{"compound": "isolated In atom adsorbed at the B-type ledge of Pd(111) (triangular microfacet geometry)", "method": "PBEsol", "remark": "the same calculation in r2SCAN+rVV10 missed its lab check on barriers; the program warned about an electronic state", "upper-terrace diffusion barrier (hopping) [eV]": 0.099, "barrier to adatom hopping along the ascending step edge, on the lower terrace side [eV]": 0.367, "hopping barrier for interlayer transport down the step, measured from the upper-edge site [eV]": 0.410, "E_ES (hopping), descent saddle relative to terrace saddle [eV]": 0.364, "interlayer diffusion barrier by the exchange (push-out) mechanism, from the upper step edge [eV]": 0.354, "Schwoebel barrier for exchange at the step edge (descent saddle less terrace saddle) [eV]": 0.307}
{"compound": "isolated Ag atom adsorbed at the B-type ledge of Zn(0001) (triangular microfacet geometry)", "method": "r2SCAN+rVV10", "remark": "this method missed its lab check on barriers", "upper-terrace diffusion barrier (hopping) [eV]": 0.011, "barrier to adatom hopping along the ascending step edge, on the lower terrace side [eV]": 0.297, "hopping barrier for interlayer transport down the step, measured from the upper-edge site [eV]": 0.072, "E_ES (hopping), descent saddle relative to terrace saddle [eV]": -0.089, "interlayer diffusion barrier by the exchange (push-out) mechanism, from the upper step edge [eV]": 0.013, "Schwoebel barrier for exchange at the step edge (descent saddle less terrace saddle) [eV]": -0.148}
{"compound": "Bi monomer at an A step (square microfacet) on Au(111)", "method": "RPBE", "remark": "the same calculation in r2SCAN+rVV10 missed its lab check on barriers", "upper-terrace diffusion barrier (hopping) [eV]": 0.119, "barrier to adatom hopping along the ascending step edge, on the lower terrace side [eV]": 0.481, "hopping barrier for interlayer transport down the step, measured from the upper-edge site [eV]": 0.421, "E_ES (hopping), descent saddle relative to terrace saddle [eV]": 0.103, "interlayer diffusion barrier by the exchange (push-out) mechanism, from the upper step edge [eV]": 0.052, "Schwoebel barrier for exchange at the step edge (descent saddle less terrace saddle) [eV]": -0.266}
{"compound": "single Ru adatom at a close-packed step of Nb(110)", "method": "r2SCAN+rVV10", "remark": "this method missed its lab check on barriers; the adatom is metastable, as it's lower once it enters or rearranges the surface; the program warned about an electronic state; the slab's magnetism may be an artefact", "upper-terrace diffusion barrier (hopping) [eV]": 0.447, "hopping barrier for interlayer transport down the step, measured from the upper-edge site [eV]": 1.563, "E_ES (hopping), descent saddle relative to terrace saddle [eV]": 1.104, "interlayer diffusion barrier by the exchange (push-out) mechanism, from the upper step edge [eV]": 0.395, "Schwoebel barrier for exchange at the step edge (descent saddle less terrace saddle) [eV]": -0.064}
{"compound": "a single Fe adatom at a close-packed step of Rh(100)", "method": "r2SCAN+rVV10", "remark": "this method missed its lab check on barriers; the program warned about an electronic state; the slab's magnetism may be an artefact", "upper-terrace diffusion barrier (hopping) [eV]": 0.958, "barrier to adatom hopping along the ascending step edge, on the lower terrace side [eV]": 0.666, "hopping barrier for interlayer transport down the step, measured from the upper-edge site [eV]": 1.344, "E_ES (hopping), descent saddle relative to terrace saddle [eV]": 0.534, "interlayer diffusion barrier by the exchange (push-out) mechanism, from the upper step edge [eV]": 1.071, "Schwoebel barrier for exchange at the step edge (descent saddle less terrace saddle) [eV]": 0.260}
{"compound": "a single Bi adatom at a close-packed step of W(110)", "method": "RPBE", "remark": "the same calculation in r2SCAN+rVV10 missed its lab check on barriers", "upper-terrace diffusion barrier (hopping) [eV]": 0.532, "barrier to adatom hopping along the ascending step edge, on the lower terrace side [eV]": 0.390, "hopping barrier for interlayer transport down the step, measured from the upper-edge site [eV]": 0.634, "E_ES (hopping), descent saddle relative to terrace saddle [eV]": 0.342}
{"compound": "Ti monomer at an A step (square microfacet) on Cu(111)", "method": "r2SCAN+rVV10", "remark": "this method missed its lab check on barriers; the adatom is metastable, as it's lower once it enters or rearranges the surface", "upper-terrace diffusion barrier (hopping) [eV]": 0.045, "barrier to adatom hopping along the ascending step edge, on the lower terrace side [eV]": 0.143, "hopping barrier for interlayer transport down the step, measured from the upper-edge site [eV]": 0.890, "E_ES (hopping), descent saddle relative to terrace saddle [eV]": 0.845, "interlayer diffusion barrier by the exchange (push-out) mechanism, from the upper step edge [eV]": 0.522, "Schwoebel barrier for exchange at the step edge (descent saddle less terrace saddle) [eV]": 0.476}
{"compound": "single Zr adatom at a close-packed step of fcc Co(100)", "method": "RPBE", "remark": "the same calculation in r2SCAN+rVV10 missed its lab check on barriers", "upper-terrace diffusion barrier (hopping) [eV]": 0.349, "barrier to adatom hopping along the ascending step edge, on the lower terrace side [eV]": 0.152, "hopping barrier for interlayer transport down the step, measured from the upper-edge site [eV]": 0.984, "E_ES (hopping), descent saddle relative to terrace saddle [eV]": 0.761, "interlayer diffusion barrier by the exchange (push-out) mechanism, from the upper step edge [eV]": 0.484, "Schwoebel barrier for exchange at the step edge (descent saddle less terrace saddle) [eV]": 0.261}
{"compound": "single Zn adatom at a close-packed step of Ta(110)", "method": "PBEsol", "remark": "the same calculation in r2SCAN+rVV10 missed its lab check on barriers", "upper-terrace diffusion barrier (hopping) [eV]": 0.200, "barrier to adatom hopping along the ascending step edge, on the lower terrace side [eV]": 0.258, "hopping barrier for interlayer transport down the step, measured from the upper-edge site [eV]": 0.396, "E_ES (hopping), descent saddle relative to terrace saddle [eV]": 0.295, "interlayer diffusion barrier by the exchange (push-out) mechanism, from the upper step edge [eV]": 0.888, "Schwoebel barrier for exchange at the step edge (descent saddle less terrace saddle) [eV]": 0.787}
{"compound": "isolated Sn atom adsorbed at the B-type ledge of Ir(111) (triangular microfacet geometry)", "method": "PBEsol", "remark": "the same calculation in r2SCAN+rVV10 missed its lab check on barriers", "upper-terrace diffusion barrier (hopping) [eV]": 0.141, "barrier to adatom hopping along the ascending step edge, on the lower terrace side [eV]": 0.472, "hopping barrier for interlayer transport down the step, measured from the upper-edge site [eV]": 0.431, "E_ES (hopping), descent saddle relative to terrace saddle [eV]": 0.189}
{"compound": "single Sn adatom at a close-packed step of Ag(100)", "method": "PBEsol", "remark": "the same calculation in r2SCAN+rVV10 missed its lab check on barriers", "upper-terrace diffusion barrier (hopping) [eV]": 0.641, "barrier to adatom hopping along the ascending step edge, on the lower terrace side [eV]": 0.334, "hopping barrier for interlayer transport down the step, measured from the upper-edge site [eV]": 0.990, "E_ES (hopping), descent saddle relative to terrace saddle [eV]": 0.367, "interlayer diffusion barrier by the exchange (push-out) mechanism, from the upper step edge [eV]": 0.377, "Schwoebel barrier for exchange at the step edge (descent saddle less terrace saddle) [eV]": -0.246}
{"compound": "single Al adatom at an Ti-substituted A-type step of Al(111), with every second edge atom replaced by Ti", "method": "PBEsol", "remark": "the same calculation in r2SCAN+rVV10 missed its lab check on barriers; probably depends on the cell's size; the added element's arrangement is assumed", "upper-terrace diffusion barrier (hopping) [eV]": 0.284, "hopping barrier for interlayer transport down the step, measured from the upper-edge site [eV]": 0.507, "interlayer diffusion barrier by the exchange (push-out) mechanism, from the upper step edge [eV]": 0.102, "Schwoebel barrier for exchange at the step edge (descent saddle less terrace saddle) [eV]": -0.231}